monoclinic HfO2 [P21/c], Sn on Hf's site next to Y on Hf's site, charge 0, spin 1/2, about C1 symmetry, nucleus: Hf with 7 O at 2.03 to 2.20 Å, 2.2 Å from the atom with the most spin | DFT-HSE06 | integrated spin magnetization in the atom's Voronoi volume: -0.006 electrons | net p-electron spin within the atom's projector augmented-wave sphere: -0.001 electrons | integrated d spin density inside the atomic PAW sphere: -0.005 electrons